Calculated properties

When Ba3GeO5 in P-43m is calculated with HSE12 (remark: without LO-TO splitting), the ω_max(Γ) is 771 cm^-1.

We ran GGA-PBEsol on ordered Sn0.5Ge0.5 in P3m1 (remark: without LO-TO splitting) and found that its ω_max(Γ) is 232 cm^-1.

When CsRb2P in Fm-3m is calculated with PBEsol+D3(BJ) (remark: without LO-TO splitting), the ω_max(Γ) is 127 cm^-1.

We ran rVV10 on ordered SnPbSTe0.5Se0.5 in Pm (uniaxial strain ε = +1.2% along [100]) (remark: without LO-TO splitting) and found that its ω_max(Γ) is 241 cm^-1.

We ran GGA-PBEsol on GdSbO4 in P2/c (remark: without LO-TO splitting) and found that its ω_max(Γ) is 706 cm^-1.

We ran r²SCAN on ordered Cd0.25Hg0.75Te in R3m (at a pressure of 0.5 GPa) (remark: without LO-TO splitting) and found that its ω_max(Γ) is 149 cm^-1.

When ordered PtTa0.75Nb0.25 in I4/mmm is calculated with PET-MAD-S 1.6 (machine-learned potential) (remark: without LO-TO splitting), the ω_max(Γ) is 242 cm^-1.

When Mg3Mn3Se4Te2 in P3m1 ((0001) biaxial strain, ε = +3%) is calculated with CHGNet 0.3.0+D3(BJ) (machine-learned potential) (remark: not the ground state; without LO-TO splitting), the ω_max(Γ) is 235 cm^-1.

We ran HSE on Nb2Cu in I4/mcm (remark: without LO-TO splitting) and found that its ω_max(Γ) is 316 cm^-1.

We ran GGA-PBEsol on LaCu4In in F-43m (+2% biaxial strain in the (001) plane, other dimensions held) (remark: without LO-TO splitting) and found that its ω_max(Γ) is 206 cm^-1.

We ran r²SCAN on ordered Ga0.625Al0.375Sb in R3m (remark: without LO-TO splitting) and found that its ω_max(Γ) is 330 cm^-1.

We ran HSE on CoNi2RhAl4 in Pmmm (remark: without LO-TO splitting) and found that its ω_max(Γ) is 418 cm^-1.

When rubidium hexafluorotantalate(V) in Fm-3m is calculated with GGA-PBEsol (remark: without LO-TO splitting), the ω_max(Γ) is 681 cm^-1.

When Cd2Hg3Zn3Se8 in P3m1 is calculated with PET-MAD-S 1.6 (machine-learned potential) (remark: without LO-TO splitting), the ω_max(Γ) is 228 cm^-1.

When TiMo5 in Cmmm is calculated with EAM (force field) (remark: without LO-TO splitting), the ω_max(Γ) is 300 cm^-1.

We ran PET-OMAD-S (machine-learned potential) on Zr4RhGe in I422 (remark: without LO-TO splitting) and found that its ω_max(Γ) is 236 cm^-1.